Crystal, Space group, Case, Functional, Remark, Cell spin magnetic moment [Bohr magnetons], Largest local spin magnetic moment μ_spin [Bohr magnetons]
α-Si3N4, P31c, "Al substituting for Si (site 2 of 2), 1 in 12", PBEsol+D3(BJ), doubtful, 0.431, 0.028
InGaSSe, -, "neutral vacant Ga site (Va_Ga) in a sheet, simulation box of 36 atoms", GGA-PBEsol, doubtful, 0.479, 0.014
rhombohedral CrF₃, R3̄c, "Fe replacing Cr (Fe_Cr), 1 out of 8", GGA-PBEsol, "doubtful: the moment doesn't fit the electron count, so bands are partly filled on this k-mesh", 25.71, 4.067
monoclinic K₂TaNbO₆, Pm, "Hf replacing Nb (Hf_Nb), 1 out of 4", GGA-PBE, doubtful, 0.161, 0.018
ThO2, I4/mmm, "Cl substituting for O, under -2% of biaxial strain in the (001) plane, 1 in 16", AM05, -, 0.999, 0.076
trigonal Cd₂ZnS₂Se, P3m1, "As replacing S (As_S) (next to 3 Cd and 1 Zn), 12.5% As substitution", RPBE, "doubtful: the moment doesn't fit the electron count, so bands are partly filled on this k-mesh", 0.778, 0.406
monoclinic TaNbO₅, P2/m, "N replacing O (N_O) (site 6 of 6), 5% N substitution", GGA-PBEsol, doubtful: the cell isn't fully relaxed, 1, 0.704
rhombohedral MgAl₂O₄, R3m, "Hg replacing Al (Hg_Al) (4-fold site), 1 out of 8", r2SCAN meta-GGA, -, 1, 0.246
rock-salt ZnO, -, "Cu replacing Zn (Cu_Zn), 1 out of 16", r2SCAN meta-GGA, -, 1, 0.635
skutterudite IrSb₃, -, "Ru replacing Ir (Ru_Ir), 1 out of 8", GGA-PBEsol, doubtful, 0.175, 0.057
SnSi4C5, P3m1, "Ga substituting for Sn, 1 in 7", r2SCAN meta-GGA, "doubtful: the moment doesn't fit the electron count, so bands are partly filled on this k-mesh", 0.556, 0.058
rhombohedral Li₁₆Nb₂N₈O, R3̄, "S replacing N (S_N) (site 1 of 2), 1 out of 8", GGA-PBE, -, 1, 0.273
trigonal InGaAlP₃, P3m1, "Cd replacing In (Cd_In), 1 out of 4", GGA-PBE, "doubtful: the moment doesn't fit the electron count, so bands are partly filled on this k-mesh", 0.552, 0.068
orthorhombic ZrTe₅, Cmcm, "W replacing Zr (W_Zr), 1 out of 6", rev-vdW-DF2, "doubtful: the moment doesn't fit the electron count, so bands are partly filled on this k-mesh", 0.825, 0.538
rhombohedral Ga₄Al₃Sb₇, R3m, "neutral Sb-on-Ga antisite defect (Sb_Ga) (site 4 of 4), simulation box of 42 atoms", r2SCAN+rVV10, doubtful, 0.222, 0.023
trigonal In₄Se₃S, P3m1, "neutral vacant In site (Va_In) (site 2 of 4), simulation box of 32 atoms", PBE+D3, "doubtful: the moment doesn't fit the electron count, so bands are partly filled on this k-mesh", 0.536, 0.051